Simulation summary

At the r²SCAN level, Tl3SbS3 (R3m) (remark: signs depend on the cell's orientation) shows a NLO coefficient d33 of 29.8 pm/V, a NLO coefficient d22 of -9.58 pm/V and a NLO coefficient d31 of -8.88 pm/V. According to r²SCAN, RhSi3P2 (P1) (remark: signs depend on the cell's orientation) has a NLO coefficient d33 of -173 pm/V, a NLO coefficient d13 of -69.8 pm/V, a NLO coefficient d23 of 49.0 pm/V, a NLO coefficient d16 of -34.5 pm/V, a NLO coefficient d22 of 30.5 pm/V and a NLO coefficient d11 of 20.7 pm/V.